When an O atom (in Cl3H2HfO3Zr; bonded to Hf and Zr) of the adsorbed product of the step Zr-O-H* + HfCl4 → Zr-O-HfCl3* + HCl (earlier: ZrCl4 binds at O-H and loses Cl as HCl, then H2O replaces the grafted group's Cl with OH, releasing HCl (three times)) on α-cristobalite SiO2 (101) with silanol number α_OH = 4.9 nm⁻² (single silanols) (coverage 0.61 × 10¹⁴ cm⁻²) is calculated with HSE06 ΔSCF on r2SCAN+rVV10 geometries (remark: its lab check passed, but had no case like this; the product may have lower forms), the core-level O 1s binding energy (from the vacuum level of the adsorbate-free surface, calibrated to one measured line) is 536.42 eV and the core-level O 1s binding-energy shift (relative to the substrate's own line) is -1.53 eV.